DFT results

| formula | symmetry | system | functional | remark | result |
|---|---|---|---|---|---|
| a-InGaZnO₄ at a low density of 5.53 g/cm³ | - | In atom (bonded to 5 O at 2.05 to 2.16 Å), defect-free, quenched sample 6 | HSE06 on r2SCAN geometries | such values missed their lab check, which had only other elements; a learned potential made the glass; the sign means little, as η is near 1 | quadrupole coupling constant C_Q of ¹¹⁵In 128 MHz |
| homolytic Rh–allyl bond cleavage in gas-phase Rh(allyl) | - | - | CCSD(T)//ωB97X-D3(BJ) | not checked against measurements; some of this molecule's thresholds have a large triples correction; a ground state's spin is unsure; an atom's spin-orbit lowering may be too small | BDE(0 K) 3.27 eV |
| AlN(10-10), with one NH2 on each top Al and one H on each top N | - | surface N atom (bonded to 3 Al, and to Al of the adsorbate; 1.7 Å below the adsorbate-free surface's top heavy atom) beside the adsorbed product of the step N-AlMe2* + NH3 → N-AlMe(NH2)* + CH4 (earlier: AlMe3 monomer binds at N-H and loses Me as CH4), coverage 1.08 per nm² | PBEsol ΔSCF on r2SCAN+rVV10 geometries | its lab check passed, but had no case like this; the product may have lower forms | N 1s BE (vs. E_vac of the adsorbate-free surface, one-point calibration to experiment) 401.02 eV; N 1s BE shift from the substrate signal 0.08 eV |
| inward C diffusion at Ru(101̄0) | - | 1.4 C atoms/nm², from its most stable site on the surface to that up to 2.15 Å deep | BEEF-vdW + harmonic transition-state theory on rescaled rev-vdW-DF2 geometries and vibrations | a lower route may have been missed | lg(k/s⁻¹) at 200 °C 3.8; lg(k/s⁻¹) at 300 °C 5.4; lg(k/s⁻¹) at 400 °C 6.5 |
| clean RuAl(110) | - | C atom (in C2H5; bonded to 3 H and C, and to Ru of the surface) of reacted ZnEt2 (split into C2H5Zn (on Ru) and C2H5 (on Ru)), coverage 1.00 per nm² | r2SCAN ΔSCF on r2SCAN+rVV10 geometries | its lab check passed, but had no case like this; other products may be lower | C 1s core-level binding energy (CLBE, Fermi-level reference, aligned to one measured peak) 285.12 eV |
| cleavage of the Si–N bond of the silicon nitride cluster model Si(NH₂)₂F-NHSiH₃ by HF in aqueous solution | - | 1 further explicit water, etchant at 1 mol/L, associative path | ωB97M-V/SMD//B3LYP-D4 | this method missed its lab check | ΔG of the reactant complex vs. separated reactants (25 °C) 21.1 kJ mol⁻¹; G(TS1) − G(separated reactants) for Si–F formation at 25 °C 31.4 kJ mol⁻¹; ΔG of the first intermediate (adduct) vs. separated reactants at 25 °C -55.2 kJ mol⁻¹; TS2 free energy vs. free reactants (2 H transfers, 25 °C) 29.4 kJ mol⁻¹; ΔG(separated reactants → adduct Int2) at 25 °C -19.6 kJ mol⁻¹; Gibbs free energy of TS3 (Si-N bond cleavage) relative to the separated reactants at 25 °C -17.7 kJ mol⁻¹ |
| gas-phase reaction P(nPr)3 → P(nPr)2 + nPr | - | - | PBE0-D3(BJ) | - | r(P-C), leaving ligand, reactant geometry 1.852 Å; Σ(Wiberg-Mayer bond orders) to the leaving ligand 0.96; relaxed force constant of the cleaved bond, before cleavage 271 N/m; Bader charge of the leaving ligand in the reactant -0.49 e; electronic bond dissociation energy without fragment relaxation 342 kJ mol⁻¹ |
| otherwise H-covered Si(110) | - | band of the antisymmetric Si-H stretch of SiH3 bonded to Ge (2 modes per cell) at the reacting site after the step Si2H6(g) → SiH3* + SiH3* (at two bonded surface atoms (bare Ge and bare Ge)), 1.3 nm² cell | DFT-PBEsol | not checked against measurements; the product may have lower forms; rough, from few k-points | infrared intensity per cell, sum of the two in-plane polarizations 200 km/mol |
| polar orthorhombic (Pca21) Hf0.5Zr0.5O2 with Gd on 6.25% of the cation sites and compensating vacancies on 1.56% of the O sites | - | (001) film at -1% biaxial strain, one quasi-random Hf15Zr15Gd2O63 cell, uniform polarization reversal with the polar and spacer layers swapping roles | DFT-PBEsol | the same calculation in r2SCAN+rVV10 missed its lab check; real films switch at far lower fields | Ec,int from the path's maximum slope, forward direction 10.5 MV/cm; backward intrinsic coercive field (maximum-slope estimate from the switching path) 6.9 MV/cm |
| aqueous cleavage of the Si-O bond of Si(CH3)3-OSi(OH)3 (a cluster model of a silylated oxide or low-k film) by water (helped by NH3) | - | 3 further explicit waters, etchant at 1 mol/L, direct path with no adduct | LC-ωPBE-D3(BJ)/SMD//B3LYP-D4 | this method missed its lab check; the change with temperature is unreliable | log10 of the Eyring rate constant per bond (s⁻¹) at 80 °C and 1 M etchant -2.2 |
| amorphous In-Ga-Zn oxide (In:Ga:Zn = 2:1:2) | - | In atom (neighbours O at 2.12, 2.15, 2.17, 2.20 and 2.24 Å; nearest metal Ga at 2.96 Å; 2.19 Å from the defect) at an O vacancy (charge +1; the missing O was bonded to 2 In and 2 Zn; nearest metals Zn at 1.8 Å, Zn at 1.9 Å, In at 2.2 Å, In at 2.6 Å and Ga at 3.3 Å) | LAK on r2SCAN geometries | not checked against measurements; a learned potential made the glass; it may ionize in a larger cell; the isotropic part lacks core polarization; this form is never the stable one in HSE06 | ¹¹⁵In Fermi contact hyperfine coupling 193 MHz; ¹¹⁵In A-tensor principal value (smallest by absolute value) 176 MHz; ¹¹⁵In hyperfine coupling tensor principal component (intermediate in magnitude) 178 MHz; strongest principal hyperfine coupling to the indium-115 nucleus 225 MHz |
| amorphous HfO2 | - | reaction Hf-O + H2 → Hf-H + H-O of one molecule with one Hf-O bond, lowest found in a search over such bonds | PBE0-D3(BJ) on r2SCAN+rVV10 geometries | barely checked against measurements; a learned potential made the glass; probably about 0.2 eV too low, to judge by coupled cluster on molecules; the search is unsure in glasses with a metal; the attacked bond doesn't fully break; a higher saddle may lie on the way | transition-state energy relative to the gas-phase molecule and pristine glass 0.56 eV |
| amorphous Al₂O₃ with 7.2×10¹⁴ OH/cm² | - | reaction Mo(MeCp)(CO)2(NO) → Mo(MeCp)(CO)(NO)* + CO (Mo(MeCp)(CO)2(NO) = dicarbonyl(methylcyclopentadienyl)(nitrosyl)molybdenum) at a full inhibitor layer of aniline (bound by aniline + OH* → C6H6N* + H2O; 4.5 per nm²), 1.11 nm² cell, gas at 10 Pa | transition-state theory on ωB97M-V//r2SCAN+rVV10 | not checked against measurements; a structure isn't fully relaxed; a surface atom is drawn up, over an unknown barrier; from a constrained structure, not a true saddle; one patch of a glass that a learned potential made; the final products' energy is unknown; the slab has a lower form; with estimated vibrations | log10(net TOF / s⁻¹) at 150 °C, without competing reactions -70.2; log10(net TOF / s⁻¹) at 250 °C, without competing reactions -57.3; log10(net TOF / s⁻¹) at 350 °C, without competing reactions -48.5 |
| bare Mo(110) slab | - | full inhibitor layer of butyltrihydroxysilane (bound by Si(nBu)(OH)3 → SiC4H11O3* + ½ H2), 1.54 nm² cell, 5.2 molecules per nm² | optB88-vdW//r2SCAN+rVV10 | r2SCAN+rVV10 missed its lab check on layers' densities and losses; its electronic state is in doubt | mean per-molecule reaction energy (ΔE) -2.64 eV |
| single gas-phase pair of neutral Ar and Ta atoms | - | lowest electronic state found, relative to the separate atoms | scalar-relativistic LDA | not checked against measurements | interaction potential at an internuclear distance of 0.7 Å 569.6 eV; interaction potential at an internuclear distance of 0.8 Å 347.3 eV; interaction potential at an internuclear distance of 0.9 Å 215.4 eV |
| a shorted capacitor of wurtzite AlN (0001) between N-ended TiN(111) electrodes | - | 8 cation planes thick, rock-salt TiN strained to fit the film, abrupt single-domain model, at the interface that the polarization points toward | r2SCAN+rVV10 | not checked against measurements; an electrode reconstructed | interface distance d from the film's terminal cations to the electrode's first atomic layer 1.89 Å; buckling Δz of the first electrode plane 0.00 Å; σ_Bader (electrode half next to the interface) -6.56 e/nm²; average net charge on the film's outermost nitrogen atoms from Bader analysis -2.39 e; signed distance from the film's outermost cation plane to its outermost nitrogen atom (outward positive) -0.59 Å |
| OH/NH-terminated β-Si₃N₄(0001) (6.0 OH/nm², 6.0 NH/nm²) | - | etch step (*N)SiF3 + HF(g) + HF(g) → *NH + HF(g) + SiF4(g) (HF breaking the last Si-N back bond, with a second HF as the proton's relay; once the site has reacted with 2 HF), 1.50 nm² cell | transition-state theory on rev-vdW-DF2//r2SCAN+rVV10 | r2SCAN+rVV10 missed its lab check on barriers; the surface is metastable, as it has a lower form | base-10 logarithm of the first-order rate constant in s⁻¹ for reaction of the adsorbed reactant at 25 °C -11.2; base-10 logarithm of the first-order rate constant in s⁻¹ for reaction of the adsorbed reactant at 250 °C -1.4; base-10 logarithm of the first-order rate constant in s⁻¹ for reaction of the adsorbed reactant at 600 °C 3.8 |
| wurtzite-type Zn₀.₆₇Mg₀.₃₃O containing 2.08 at.% substitutional sulfur on an anion basis | - | stress-free, one quasi-random Zn32Mg16O47S cell, single domain | DFT-PBEsol | not checked against measurements | elastic stiffness constant C11 194 GPa; elastic stiffness constant C12 113 GPa; elastic stiffness constant C13 100 GPa; elastic stiffness constant C33 186 GPa; elastic stiffness constant C44 40 GPa |
| aqueous-phase [AsCl₄]− | - | seesaw, singlet | B3LYP-D4/C-PCM with 12 explicit outer waters | a species often fell apart among outer waters | average first-shell As–Cl distance 2.443 Å; nHB donated to outer-shell waters 0.00; nHB accepted from outer-shell waters 5 |
| amorphous In-Ga oxide (In:Ga = 3:1) | - | O vacancy (charge +1; the missing O was bonded to 2 In and 1 Ga; nearest metals Ga at 1.8 Å, In at 2.1 Å, In at 2.7 Å, In at 2.9 Å and In at 3.7 Å) | DFT-r2SCAN | not checked against measurements; a learned potential made the glass; this form is never the stable one in HSE06 | RMS field spread σB of the whole In, Ga and H EPR hyperfine pattern about its center of gravity 79.3 mT; standard deviation of the full EPR spectrum due to In, Ga and H hyperfine splittings excluding the largest-contributing nucleus 34.8 mT; effective fraction of the ~180-atom cell over which the spin is delocalised (participation ratio) 0.039 |
| tetragonal perovskite BaTiO₃ | - | Zr_Ba center, in the growth that favours it most, with chemical potentials relative to the elements of -2.26 eV for Zr and -2.25 eV for Ba | r2SCAN with HSE06 band edges | the perfect host is probably unstable at 0 K; not checked against measurements | ΔEf(q = +2) with the Fermi energy at the VBM -4.98 eV; defect formation energy with EF halfway between the VBM and CBM -1.67 eV |
| EtOH adsorbed on bare α-quartz SiO2(0001), closed by siloxane bridges | - | coverage 0.70 per nm², intact | r2SCAN+rVV10 | not checked against measurements | adsorbate binding energy Eb (more negative = stronger binding) -0.31 eV |
| bare W(110) slab | - | reaction CH3SO3* → CH3* + SO2* + O* at a full inhibitor layer of methanesulfonic acid (bound by MeSO3H → CH3SO3* + ½ H2; 6.1 per nm²), 1.48 nm² cell | transition-state theory on rev-vdW-DF2//r2SCAN+rVV10 | r2SCAN+rVV10 missed its lab check on layers' densities and losses; other bonds change too; with estimated vibrations | log10 of the forward rate constant in s⁻¹ at 250 °C 1.8 |
| bixbyite In2O3 | Ia-3 | B on In's site, on the 24d site with 6 O neighbours at a mean 2.19 Å, in the growth that favours it most, with chemical potentials relative to the elements of -2.19 eV for B and -0.02 eV for In | r2SCAN with HSE06 band edges | an unsure finite-size correction; not checked against measurements | ΔEf(q = +4) with the Fermi energy at the VBM -0.07 eV |
| gaseous Sn(iPr)(NMe2) | - | name: (dimethylamido)(isopropyl)tin | ωB97M-V//ωB97X-D3(BJ) | - | GS spin multiplicity 1 |
| bcc Nb | - | Va_Nb center | DFT-PBEsol | this method missed its lab check | diagonal component of the isotropic elastic dipole tensor, P11 = P22 = P33 (positive for lattice expansion) -9.0 eV |
| reaction 1/3 [CuI]3(g) → Cu(s) + 1/2 I2(g) | - | - | optB88-vdW//rev-vdW-DF2 | this method missed its lab check, putting depositions too far uphill | electronic energy change of the reaction, ΔE 0.14 eV; thermodynamic driving force as ΔG of reaction at 200 °C, each gas at 1 bar 0.12 eV; thermodynamic driving force as ΔG of reaction at 300 °C, each gas at 1 bar 0.12 eV; thermodynamic driving force as ΔG of reaction at 400 °C, each gas at 1 bar 0.12 eV |
| non-polar orthorhombic HfO₂ (space group Pbcn) doped with 6.25 cat.% Pb and charge-balanced by oxygen vacancies on 3.12% of oxygen sites | - | stress-free, one quasi-random Hf30Pb2O62 cell | DFT-r2SCAN | not checked against measurements | energy difference from the polar Pca2_1 phase, E − E(Pca2_1) 36.2 meV per formula unit |
| wurtzite AlN with In on 4.17% of the cation sites | - | stress-free, one quasi-random Al46In2N48 cell | r2SCAN+rVV10 | - | crystallographic density 3.512 g/cm^3; effective frequency of polar phonons polarised perpendicular to c 667 cm⁻¹; effective frequency of polar phonons polarised along c 613 cm⁻¹ |
| reaction Al(N(CH3)2)2(EtCp)* → Al(N(CH3)2)2* + (EtCp)* on Al/Ni-terminated NiAl(110) | - | - | harmonic transition-state theory on rev-vdW-DF2 | this method missed its lab check on barriers; an earlier saddle may be higher | log10 of the forward rate coefficient in s⁻¹ at 200 °C 7.7; log10 of the forward rate coefficient in s⁻¹ at 300 °C 8.9; log10 of the forward rate coefficient in s⁻¹ at 400 °C 9.7; log10 of the site-normalized backward rate constant in s⁻¹ at unit coverages, 300 °C 7.5; log10 γ at 300 °C, γ = reaction probability per gas-surface collision 0.0 |
| reaction Ta(N(CH3)2)4(NH2)* → Ta(HN(CH3)2)(N(CH3)2)3(NH)* on N-terminated ε-TaN(10-11) | - | - | optB88-vdW//rev-vdW-DF2 | the same calculation in rev-vdW-DF2 missed its lab check | energy barrier for the surface reaction from the adsorbed initial state 1.07 eV |
| Hf₂Co | Fd3̄m | r2SCAN structure | LAK + Boltzmann transport with a constant mean free path | not checked against measurements | transverse orbital magnetoresistance Δρ/ρ at Bλ = 100 T nm (averaged over three axes) 1.9 %; transverse orbital magnetoresistance Δρ/ρ at Bλ = 1000 T nm (averaged over three axes) 49 %; orbital magnetoresistance with field parallel to current (average of three axes, B times mean free path = 100 T nm) 0.32 %; orbital magnetoresistance with field parallel to current (average of three axes, B times mean free path = 1000 T nm) 3.5 % |